Simulation summary

Mg₁₅In (P6̄m2); r²SCAN; ⟨q_Bader⟩(In) -2.94 e
Rb₂HfCl₄F₂ (C2/m); r2SCAN+rVV10; ⟨q_Bader⟩(Rb) 0.89 e; ⟨q_Bader⟩(Hf) 2.65 e; ⟨q_Bader⟩(Cl) -0.72 e; ⟨q_Bader⟩(F) -0.77 e
HoTaO₄ (holmium tantalate) (P2/c); r²SCAN; ⟨q_Bader⟩(Ho) 2.27 e; ⟨q_Bader⟩(Ta) 2.98 e; ⟨q_Bader⟩(O) -1.31 e
La₂ZnTi₃O₁₀ (I4̄m2); r²SCAN; ⟨q_Bader⟩(La) 2.17 e; ⟨q_Bader⟩(Zn) 1.38 e; ⟨q_Bader⟩(Ti) 2.33 e; ⟨q_Bader⟩(O) -1.27 e
Nb₂V₄Co₃N₃ (C2/c); r²SCAN; ⟨q_Bader⟩(Nb) 1.20 e; ⟨q_Bader⟩(V) 1.22 e; ⟨q_Bader⟩(Co) -0.75 e; ⟨q_Bader⟩(N) -1.68 e
Ca₂NiPt₄Ge₃ (P4̄m2); r²SCAN; ⟨q_Bader⟩(Ca) 1.45 e; ⟨q_Bader⟩(Ni) 0.13 e; ⟨q_Bader⟩(Pt) -1.01 e; ⟨q_Bader⟩(Ge) 0.34 e
Cs3Rb3MnCl8 (R-3m); r2SCAN+U+rVV10; ⟨q_Bader⟩(Cs) 0.86 e; ⟨q_Bader⟩(Rb) 0.86 e; ⟨q_Bader⟩(Mn) 1.47 e; ⟨q_Bader⟩(Cl) -0.83 e
AgCrS₂ (silver chromium disulfide) (R3m); r²SCAN; ⟨q_Bader⟩(Ag) 0.44 e; ⟨q_Bader⟩(Cr) 1.41 e; ⟨q_Bader⟩(S) -0.92 e
Mg₃Au₃Al₂ (P6₃/mcm); r²SCAN; ⟨q_Bader⟩(Mg) 1.55 e; ⟨q_Bader⟩(Au) -2.48 e; ⟨q_Bader⟩(Al) 1.40 e
C16H18Br2N2Zn (P21/m); r2SCAN+rVV10; ⟨q_Bader⟩(N) -1.36 e; ⟨q_Bader⟩(H) 0.05 e; ⟨q_Bader⟩(Zn) 1.09 e; ⟨q_Bader⟩(C) 0.13 e; ⟨q_Bader⟩(Br) -0.62 e
KGdMnS₃ (Cmcm); r2SCAN+rVV10; ⟨q_Bader⟩(K) 0.84 e; ⟨q_Bader⟩(Gd) 1.91 e; ⟨q_Bader⟩(Mn) 1.11 e; ⟨q_Bader⟩(S) -1.28 e
BaFeAgP (P4/nmm); r²SCAN; ⟨q_Bader⟩(Ba) 1.23 e; ⟨q_Bader⟩(Fe) 0.50 e; ⟨q_Bader⟩(Ag) -0.42 e; ⟨q_Bader⟩(P) -1.30 e